Simulation summary

Within r2SCAN+rVV10, Cl5Gd3O2 [P21/m] (anion: Cl, start: crystal) (remark: the crystal is unstable) is found to have a reaction energy for hydrolysis to HCl of -0.32 eV per H₂O.

Within r2SCAN+rVV10, Cl6GdNaRb2 [P4/mnc] (remark: the crystal is unstable) is found to have a reaction energy for hydrolysis to HCl of 0.18 eV per H₂O.

Within r2SCAN+rVV10, CdCl6Pd [R3] (anion: Cl) is found to have a reaction energy for hydrolysis to HCl of 0.75 eV per H₂O.

Cl6CsTa [R-3] was studied in rev-vdW-DF2 (remark: the crystal is unstable), where its reaction energy for hydrolysis to HCl equals -0.26 eV per H₂O.

Within r2SCAN+D4, Cl4Hg3Zn [P-1] (anion: Cl) is found to have a reaction energy for hydrolysis to HCl of 0.23 eV per H₂O.

Cl6GdRb3 [R-3c] was studied in r2SCAN+rVV10 (remark: the crystal is unstable), where its reaction energy for hydrolysis to HCl equals 0.13 eV per H₂O.

Cl9Cs3Gd2 [P-3m1] was studied in r2SCAN+rVV10 (remark: the crystal is unstable), where its reaction energy for hydrolysis to HCl equals -0.23 eV per H₂O.